Simulation summary

r2SCAN+rVV10 run on CsKSe (space group Pnma) finished: first-neighbor distance r(K–Se) = 3.25 Å, first-neighbor distance r(Cs–Se) = 3.61 Å
DFT (r2SCAN) run on Sc₃US₆ (space group #11) finished: first-neighbor distance r(Sc–S) = 2.51 Å, first-neighbor distance r(U–S) = 2.83 Å
DFT (r2SCAN) run on Ca₂PdAu₃Zn₄ (space group #115) finished: first-neighbor distance r(Au–Zn) = 2.53 Å, first-neighbor distance r(Pd–Zn) = 2.56 Å, first-neighbor distance r(Ca–Au) = 3.17 Å
DFT (r2SCAN) run on La₅Ge₃F (space group #140) finished: first-neighbor distance r(La–F) = 2.50 Å, minimum Ge–Ge interatomic distance = 2.93 Å, first-neighbor distance r(La–Ge) = 3.12 Å
r2SCAN+U run on Np₂PuF₁₁ (space group #72) finished: first-neighbor distance r(Np–F) = 2.17 Å, first-neighbor distance r(Pu–F) = 2.38 Å
r2SCAN+rVV10 run on BaSc₂Sb₂ (space group #139) finished: first-neighbor distance r(Sc–Sb) = 2.91 Å, first-neighbor distance r(Ba–Sb) = 3.76 Å
r2SCAN+rVV10 run on Gd₂Cl₅ (space group #11) finished: first-neighbor distance r(Gd–Cl) = 2.74 Å
r2SCAN+rVV10 run on Ag₂SeBr₈ (space group #2) finished: minimum Br–Br interatomic distance = 2.35 Å, first-neighbor distance r(Se–Br) = 2.57 Å, first-neighbor distance r(Ag–Br) = 2.74 Å
DFT (r2SCAN) run on Cu₃Ag (space group #51) finished: minimum Cu–Cu interatomic distance = 2.50 Å, first-neighbor distance r(Cu–Ag) = 2.64 Å
DFT (r2SCAN) run on CaTbCuSe₃ (space group #63) finished: first-neighbor distance r(Cu–Se) = 2.43 Å, first-neighbor distance r(Tb–Se) = 2.85 Å, first-neighbor distance r(Ca–Se) = 2.99 Å
DFT (r2SCAN) run on Hf₄AlC₂Sb (space group #187) finished: first-neighbor distance r(Hf–C) = 2.27 Å, first-neighbor distance r(Hf–Sb) = 2.99 Å, first-neighbor distance r(Hf–Al) = 3.00 Å
DFT (r2SCAN) run on Ta₂CoB₂ (space group #71) finished: minimum B–B interatomic distance = 1.89 Å, first-neighbor distance r(Co–B) = 2.13 Å, first-neighbor distance r(Ta–B) = 2.40 Å